DFT results

## densified amorphous SiO2, reaction Si-O + HCl → Si-Cl + H-O of one molecule with one Si-O bond, at one 1.64 Å bond picked for a low transition state, with the attacked Si bonded to 4 O, and the leaving O to 2 Si at an angle of 133° to the bond
r2SCAN on r2SCAN+rVV10 geometries results
remark: barely checked against measurements; the glass is a bond-switching model; probably about 0.2 eV too low, to judge by coupled cluster on molecules; a higher saddle may lie on the way
E(TS) − E(free molecule) − E(empty glass): 0.94 eV
barrier to reaction from the molecule's energetically most favourable state beside the bond: 0.63 eV

## organosilicate glass (SiCOH) with 25% of its bridges as Si-CH2-Si (Si32C16O48H32 model), reaction Si-O + H2S → Si-SH + H-O of one molecule with one Si-O bond, for one 1.62 Å Si–O bond selected for low product energy, attacked Si coordinated by 4 O, leaving O by 2 Si, Si–O–Si angle 131°
r2SCAN on r2SCAN+rVV10 geometries results
remark: barely checked against measurements; the glass is a bond-switching model; probably about 0.2 eV too low, to judge by coupled cluster on molecules
E(TS) − E(free molecule) − E(empty glass): 2.69 eV
barrier to reaction from the molecule's energetically most favourable state beside the bond: 2.83 eV

## β-phase Si3N4(0001) at coverages of 6.0 NH2 nm⁻² and 6.0 NH nm⁻², reaction N-AlEt2* + NH3 + NH3 → N-AlEt(NH2)* + C2H6 + NH3 (co-reactant's ligand exchange; following N-H* + AlEt3 → N-AlEt2* + C2H6; the grafted Al is bonded to one N and two NH2 of the surface), in-plane supercell area of 1.50 nm²
HSE06-D3(BJ)//r2SCAN+rVV10 with a ωB97M-V cluster correction results
remark: r2SCAN+rVV10 missed its lab check on barriers
ΔE‡ relative to separated reactants: 0.32 eV
activation barrier for the reverse reaction, starting from the adsorbed products: 1.38 eV

## (100)-oriented germanium (2×1 surface, 1 OH + 1 H on each dimer, all OH on one side of the dimer row), etch step (*Ge)2(*GeH)Ge(OH) + HBr(g) → (*Ge)2(*GeH)GeBr + H2O(g) (HBr replacing OH), at the Ge whose 1.80 Å bond ruptures, initially bound to O at 1.80 Å and to Ge at 2.44, 2.45 and 2.52 Å, lateral cell area 1.28 nm²
r2SCAN+rVV10 results
remark: this method missed its lab check on barriers; a higher saddle may lie on the way; the saddle covers only a later part of the step
E(TS) − E(separated reactants): -0.79 eV
overall barrier height (greatest energy of any state above any preceding one, desorption steps included): 0.62 eV

## amorphous MgSiO3, reaction Si-O + H2 → Si-H + H-O of one molecule with one Si-O bond, at one 1.68 Å bond picked as typical, with the attacked Si bonded to 4 O, and the leaving O to 2 Si and 1 Mg at angles of 90° and 154° to the bond
rev-vdW-DF2 on r2SCAN+rVV10 geometries results
remark: barely checked against measurements; a learned potential made the glass; probably about 0.2 eV too low, to judge by coupled cluster on molecules; the search is unsure in glasses with a metal
E(TS) − E(free molecule) − E(empty glass): 2.41 eV
barrier to reaction from the molecule's energetically most favourable state beside the bond: 2.44 eV

## a-ZnSnO3, reaction Sn-O + H2 → Sn-H + H-O of one molecule with one Sn-O bond, for one 1.96 Å bond chosen for a low-energy transition state, attacked Sn bonded to 5 O, leaving O bonded to 2 Zn and 1 Sn at 104° and 124° to that bond
rev-vdW-DF2 on r2SCAN+rVV10 geometries results
remark: barely checked against measurements; a learned potential made the glass; probably about 0.2 eV too low, to judge by coupled cluster on molecules; the search is unsure in glasses with a metal; reducing the cations instead may be far more favourable; the attacked bond doesn't fully break; the energy may include a settling of the glass; a higher saddle may lie on the way
E(TS) − E(free molecule) − E(empty glass): 1.04 eV

## amorphous GeSe2, reaction Ge-Se + H2O → Ge-OH + H-Se of one molecule with one Ge-Se bond, at one 2.41 Å bond picked for a low transition state, with the attacked Ge bonded to 4 Se, and the leaving Se to 2 Ge at an angle of 108° to the bond
r2SCAN on r2SCAN+rVV10 geometries results
remark: barely checked against measurements; a learned potential made the glass; probably about 0.2 eV too low, to judge by coupled cluster on molecules; the highest of 2 saddles
E(TS) − E(free molecule) − E(empty glass): 0.41 eV
barrier to reaction from the molecule's energetically most favourable state beside the bond: 0.67 eV

## amorphous InGaZnO4, reaction Zn-O + NH3 → Zn-NH2 + H-O of one molecule with one Zn-O bond, at one 1.97 Å bond picked for a low transition state, with the attacked Zn bonded to 5 O, and the leaving O to 2 Zn, 1 Ga and 1 In at angles of 91°, 104° and 148° to the bond
rev-vdW-DF2 on r2SCAN+rVV10 geometries results
remark: barely checked against measurements; a learned potential made the glass; other bonds change too; probably about 0.2 eV too low, to judge by coupled cluster on molecules; the search is unsure in glasses with a metal; the attacked bond doesn't fully break; includes a lasting rearrangement of the glass; a higher saddle may lie on the way
E(TS) − E(free molecule) − E(empty glass): 0.23 eV